r²SCAN+rVV10 gives a wurtzite-type ZnO(0001) capacitor with Si-terminated CoSi2(111) electrodes at zero bias (8 cation planes thick, fluorite-type CoSi2 strained to fit the film, abrupt single-domain model, at the interface that the polarization points toward) (remark: not checked against measurements; an electrode reconstructed) an areal density of contacts from the film's Zn to the electrode's Si of 19.4 per nm², a shortest length of contacts from the film's Zn to the electrode's Si of 2.47 Å, a mean length of contacts from the film's Zn to the electrode's Si of 2.69 Å, an areal density of contacts from the film's Zn to the electrode's Co of 8.3 per nm², a shortest length of contacts from the film's Zn to the electrode's Co of 2.69 Å and a mean length of contacts from the film's Zn to the electrode's Co of 2.69 Å.